First-principles data

Ge-doped InSb (F-43m, 2.3×10²⁰ cm⁻³, 1.56% of Sb sites substituted), neutral dopant repeated periodically, cell clamped at the dopant-free r2SCAN+rVV10 lattice, SO coupling ignored / DFT (r2SCAN) (remark: not checked against measurements) / band velocity at the Fermi surface normalized to the undoped band's (corrected for the dopant array's band folding): 0.99 / spectral weight of the unfolded band at the Fermi surface: 98 % / projection of the band onto Ge atoms at the Fermi surface: 1.6 % / host band weight on the substitution site before doping (at the Fermi surface): 1.2 %
RuSi (space group Pm-3m), fully relaxed (110)[1-10] shear deformation / DFT (r2SCAN) / frequency of the softest non-translational phonon mode in a small supercell under 7% shear strain (negative values denote imaginary modes): 3.21 THz / frequency of the softest non-translational phonon mode in a small supercell under 10.5% shear strain (negative values denote imaginary modes): 2.04 THz
one Zr atom on free-standing monolayer 1T-PtS2 with two S vacancies, one in each face and as close as they can be, where it lands / r²SCAN+rVV10 / net Bader charge of Zr: 1.74 e / Hirshfeld magnetic moment of Zr: 0.00 Bohr magnetons / total spin magnetic moment: 0.0 Bohr magnetons / nearest-neighbor Zr–Pt distance: 2.48 Å
NbSi2 (space group P6222), silver diffusion by exchange with a vacancy, Si sublattice, paired with V_Si, rich limits at the elemental references or the onset of spontaneous vacancy formation, other compounds not considered / optB86b-vdW on r²SCAN geometries (remark: the same calculation in r2SCAN missed its lab check; diffusion in real samples may be far faster) / Q with thermal equilibrium vacancies (Nb-rich limit): 2.31 eV / Q with thermal equilibrium vacancies (Si-rich limit): 3.11 eV